Simulation summary

When the (001) face of ZnIn2TeSe3 in P1 (terminated by a half layer of In, with Te beneath, from the bulk band edges) is calculated with r²SCAN+rVV10, the ionisation energy is 5.5 eV. We ran DFT-HSE06 on the (0001) face of SrMn(CO3)2 in R-3 (terminated by a half layer of Mn, with CO3 beneath, from the bulk band edges) and found that its ionisation energy is 5.3 eV. When the (11-22) surface of Ba2CrNbO6 in P63/mmc (ending in O (out of BaO3) over half a plane of BaO, O, Nb, BaO2 (out of BaO3), Cr, BaO3, Cr, BaO3, Nb, O, BaO, O, Nb, BaO3 and Cr, from the bulk band edges) is calculated with DFT-HSE06, the ionisation energy is 5.5 eV. We ran DFT-HSE06 on the (001) face of BaFe4InO7 in P21 (O-terminated, with Fe, O and Fe beneath, from the bulk band edges) and found that its ionisation energy is 5.2 eV. We ran DFT-HSE06 on the (100) face of Sr2V3O8 in C2/m (Sr-terminated, with 4 O beneath, from the bulk band edges) (remark: The ionisation energy lies outside the usual range, so it may be wrong) and found that its ionisation energy is 2.7 eV. We ran DFT-r2SCAN on the (101) face of HfTi2Pt4Sb4 in I-42m (terminated by a half layer of Sb, with Pt beneath, from the bulk band edges) and found that its ionisation energy is 4.9 eV. When the (010) face of AgGaS2 (silver gallium sulfide) in Pna21 (S-terminated, with AgGa beneath, from the bulk band edges) is calculated with DFT-HSE06, the ionisation energy is 6.6 eV. When the (110) face of Zr(C2O4)(OH)2 in C2/c (O-terminated, with CH beneath, from the bulk band edges) is calculated with DFT-HSE06, the ionisation energy is 7.1 eV.